DFT results

crystal; case; functional; remark; result
hydroxylated α-cristobalite SiO2(101) with 4.9 single silanols per nm²; "reaction O-Hf(MeCp)2(OMe)* + H2O → O-Hf(MeCp)(OH)(OMe)* + MeCpH (co-reactant's ligand exchange; following O-H* + Hf(MeCp)2Me(OMe) → O-Hf(MeCp)2(OMe)* + CH4; the grafted Hf is bonded to one O of the surface), 1.63 nm² simulation cell"; RPBE//r²SCAN+rVV10; "r2SCAN+rVV10 missed its lab check on barriers; a higher saddle may lie on the way"; "forward reaction barrier from the adsorbed state 1.08 eV; TS energy vs. separated reactants 0.71 eV; E_a,rev (from adsorbed products) 1.27 eV; overall energy barrier including desorption (largest rise from any state to a later one) 1.15 eV"
Si(110), with one H on each top Si atom; etch step (*Si)(*SiH)2SiH + HBr(g) → (*Si)(*SiH)2SiBr + H2(g) (HBr replacing H), 1.25 nm² cell; r²SCAN+rVV10; this method missed its lab check on barriers; "ΔE‡ relative to the adsorbed reactants 1.21 eV; E_TS (relative to separated reactants) 1.08 eV; E_a,rev (from adsorbed products) 1.19 eV"